crystal & symmetry & system & functional & remark & result \\
\hline
gamma′-trinickel aluminide & Pm-3m & substitutional As impurity at the Al site (AsAl), 1 of 8 replaced & PBEsol+DMFT & - & largest screened d-shell local moment in the paramagnetic phase 0.145 Bohr magnetons; largest instantaneous d-shell moment m_inst 1.000 Bohr magnetons \\
MgLaPd2Al & P4/nmm & - & LDA & - & calculated bandgap energy 0.00 eV \\
rhombohedral MnPt3O8 & R-3m & freestanding sheet, 2-layer & GAM & not the ground state & electron affinity (EA) 6.01 eV \\
monoclinic WMoO6 & Pm & freestanding sheet, 1 layer thick & r²SCAN+rVV10 & doubtful & electron affinity (EA) 7.00 eV \\
Fe3Co2Ni & P4mm & - & GGA-PBEsol & - & lowest Γ-point phonon frequency excluding acoustic modes (imaginary reported as negative) 92.62 cm⁻¹ \\
monoclinic K4Pd2Te3Se & Cm & - & r²SCAN & - & bulk modulus 25 GPa \\
trigonal TaTi5C4Si2 & P-3m1 & neutral vacancy on the Ti sublattice (VTi) (site 3 of 3), simulation box of 48 atoms & r²SCAN+SOC & - & density of states within about 0.4 eV of the Fermi energy 0.333 states/eV per atom \\
tetragonal Pt5GaAs & P4/mmm & substitutional Sn impurity at the As site (SnAs), 1 of 4 replaced & GGA-PBEsol & - & ΔE_sub 0.10 eV \\
orthorhombic Rb2PdF2Cl2 & Pmm2 & neutral Cl interstitial (Cl(i)), simulation box of 28 atoms & r²SCAN & - & total magnetization of the cell 1 Bohr magnetons; largest single-site spin moment (m_max) 0.351 Bohr magnetons \\
MgYPt4Al2 & - & (11-20)-oriented film, ca. 9 Å thick, in the ordered crystal's own setting & HSE06 & - & work function φ 4.37 eV \\
cubic NaAg3S2 & Fd-3m & substitutional Au impurity at the Ag site (AuAg), 1 of 12 replaced & HSE06 & - & ΔE_sub 0.11 eV \\
tetragonal NbGa & I41/amd & (110) surface plane, d_slab = 7.7 Å & PET-OMAD-S (machine-learned potential) & - & E_surf 1.76 J/m^2 \\
trigonal KInW2O8 (potassium indium tungstate) & P-3m1 & neutral H interstitial (H(i)), simulation box of 36 atoms & DD-r²SCANH & - & calculated HOMO-LUMO gap 4.578 eV; total magnetization of the cell 1 Bohr magnetons \\
tetragonal RhAu4 & I4/m & (101) surface plane, d_slab = 10.2 Å & HSEsol & doubtful & density of states within about 0.2 eV of the Fermi energy 0.398 states/eV per atom \\
orthorhombic Pb3SnSSe3 & Pmm2 & neutral S interstitial (S(i)), 32-atom cell, μi = μi(pure element) & r²SCAN & - & formation enthalpy 1.05 eV \\
trigonal Sn5Ge5Si2 & P3m1 & substitutional Pb impurity at the Ge site (PbGe) (site 1 of 5), 1 of 15 replaced & LDA & - & ΔE_sub 0.48 eV \\
tetragonal Ni2InSn3 & P42/mcm & - & PBEsol+DMFT & - & largest screened d-shell local moment in the paramagnetic phase 0.040 Bohr magnetons; largest instantaneous d-shell moment m_inst 0.950 Bohr magnetons; mass enhancement m*/m 1.107 \\
tetragonal Ba2LaAu & P4mm & - & HSE06 & - & calculated bandgap energy 0.00 eV \\
tetragonal TaRuCu2 & I4/mmm & substitutional Co impurity at the Ru site (CoRu), 1 of 9 replaced & HISS & - & density of states within about 0.4 eV of the Fermi energy 0.272 states/eV per atom \\
Ba2MgGa4Al3 & C222 & - & MGGAC & - & density of states within about 0.4 eV of the Fermi energy 0.273 states/eV per atom \\
trigonal CdHgTe2 & P3m1 & substitutional Al impurity at the Cd site (AlCd) (site 3 of 3), 1 of 9 replaced & vdW-DF2 & doubtful: it includes the strain energy of another functional's geometry & ΔE_sub -0.06 eV \\
tetragonal BaSrMg2Si2 & P4mm & neutral vacancy on the Ba sublattice (VBa), 24-atom cell, μi = μi(pure element) & PET-OMat-S (machine-learned potential) & - & formation enthalpy 2.20 eV \\
trigonal Sr2In & P31m & substitutional Hg impurity at the In site (HgIn) (6-fold site), 1 of 9 replaced & r²SCAN+D3(BJ)-ATM & - & ΔE_sub 0.01 eV \\
rock-salt GaN & Fm-3m & Cr substituting for Ga, 1 in 27 & MACE-MPA-0+D3(BJ) (machine-learned potential) & - & ΔE_sub -0.41 eV \\
monoclinic MgCd7Se3Te5 & Cm & substitutional Sb impurity at the Se site (SbSe) (site 1 of 2), 1 of 6 replaced & PET-OMat-S (machine-learned potential) & - & ΔE_sub 1.83 eV \\
tetragonal Ni6Zn2C & P4/mmm & substitutional N impurity at the C site (NC), 1 of 4 replaced & HSE06 & - & density of states within about 0.4 eV of the Fermi energy 0.285 states/eV per atom \\
BeCN2 & - & (100) film, about 9 Å thick (on the ordered crystal's own axes), with Ge for the outermost C & WC & - & calculated bandgap energy 0.65 eV \\
hexagonal V3Pd4 & P6/mmm & neutral Pd-on-vanadium antisite defect (Pd(V)), simulation box of 28 atoms & r²SCAN+SOC & - & density of states within about 0.4 eV of the Fermi energy 0.841 states/eV per atom \\
YIr2Si2 & P4/nmm & - & vdW-DF-cx & - & density of states within about 0.4 eV of the Fermi energy 0.474 states/eV per atom \\
Cd2SnSe4 & I-42m & Br substituting for Se, 1 in 20 & GGA-PBEsol & - & ΔE_sub 0.04 eV \\
monoclinic CaCdC4N4S4 & C2 & - & GGA-PBEsol & - & heat of formation -0.14 eV atom⁻¹ \\
La4NP2Bi & Cmcm & - & SG4 & doubtful: it includes the strain energy of another functional's geometry & heat of formation -1.34 eV atom⁻¹ \\